Q: What does B3LYP-D4/C-PCM give for TS2 of the OH⁻-mediated Si-Si bond cleavage in water for the silicon model cluster Si(SiH₃)₂(OH)-SiH₃ (4 further explicit waters, etchant at 1 mol/L, associative path; at this point: Si-Si breaks)?
A: The silicon–silicon separation along the bond to the leaving group is 3.650 angstrom and the imaginary frequency (absolute value) is 34 cm⁻¹.

Q: What does B3LYP-D4/C-PCM give for the second transition state in the aqueous cleavage of the Si-Si bond of SiF3-SiH2F (a cluster model of silicon) by water (3 further explicit waters, in pure water, associative path; at this point: Si-Si breaks and 3 H transfers)?
A: The silicon–silicon separation along the bond to the leaving group is 3.269 angstrom and the imaginary frequency (absolute value) is 181 cm⁻¹.

Q: What does B3LYP-D4/C-PCM give for the earliest transition state on the aqueous H₂O₂ oxidation path of the Si-Si bond of the silicon cluster Si(OH)₃-SiH₂OH (3 further explicit waters, etchant at 1 mol/L, multistep oxidation; at this point: Si-O forms and 2 H transfers)?
A: The silicon–silicon separation along the bond to the leaving group is 2.355 angstrom, the imaginary frequency (absolute value) is 308 cm⁻¹, the internuclear distance of the nascent Si–O bond is 1.935 angstrom and the forming bond–leaving group bond angle is 83 degrees.

Task: estimate the B3LYP-D4/C-PCM result for the second transition state in the aqueous cleavage of the Si-Si bond of Si(OH)3-Si(GeH3)3 (a cluster model of SiGe) by OH⁻ (3 further explicit waters, etchant at 1 mol/L, associative path; at this point: Si-Si breaks).
Answer: silicon–silicon separation along the bond to the leaving group 2.755 angstrom and imaginary frequency (absolute value) 79 cm⁻¹